Calculated properties

Q: What does r2SCAN meta-GGA give for V_O + H near the HfO2/GaN(0001) interface (0.8 Å into the amorphous HfO2 from interface 1, the Ga face, (0001), of GaN against HfO2) (remark: one site in one model; a metastable level in HSE06; includes a wider rearrangement of the stack; the same calculation in HSE06 missed its lab check)?
A: The 0/-1 CTL relative to the GaN VBM is 2.15 eV.

Q: What does HISS give for Si3N4/GaN(1-100) interface with a nearby nitrogen vacancy (5.2 Å into the amorphous Si3N4 from interface 2, at a site bonded to 3 Si) (remark: one site in one model; one charge is only metastable; the same calculation in HSE06 missed its lab check)?
A: The +1/-1 CTL relative to the GaN VBM is 4.18 eV and the 0/-1 CTL relative to the GaN VBM is 4.41 eV.

Q: What does HSE06 hybrid DFT give for V_Al near the interface of coherently strained Al0.5Ga0.5N on GaN(0001) (1.0 Å into the Al0.5Ga0.5N from interface 2, the N face, (000-1), of GaN against Al0.5Ga0.5N, at a site bonded to 4 N) (remark: one site in one model; one charge is only metastable; the defect moves or rebonds away from this site; not converged with the cell's size; this method missed its lab check)?
A: The +4/+3 CTL relative to the GaN VBM is -0.02 eV, the (+4/+3) charge transition level below the CBM of GaN is 3.23 eV, the +4/+3 CTL relative to the Al0.5Ga0.5N VBM is 0.34 eV and the (+4/+3) charge transition level below the CBM of Al0.5Ga0.5N is 3.81 eV.

Task: estimate the HSE06 hybrid DFT result for interstitial H near the Al2SiO5/GaN(0001) interface (3.9 Å into the GaN from interface 1, the Ga face, (0001), of GaN against Al2SiO5, bonded to 1 N at charge +1, bonded to 3 Ga at charge -1) (remark: one site in one model; one charge is only metastable; the H stays a proton, with its electrons on the stack's own atoms; this method missed its lab check).
Answer: +1/0 CTL relative to the GaN VBM 3.53 eV, (+1/0) charge transition level below the CBM of GaN -0.31 eV, (+1/0) charge transition level above the VBM of amorphous Al2SiO5 4.31 eV and depth of the (+1/0) defect level below the conduction band edge of amorphous Al2SiO5 1.41 eV

Task: estimate the HISS result for V_O + F near the SiO2/GaN(1-100) interface (0.7 Å into the amorphous SiO2 from interface 1) (remark: one site in one model; a metastable level in HSE06; the same calculation in HSE06 missed its lab check).
Answer: 0/-1 CTL relative to the GaN VBM 3.83 eV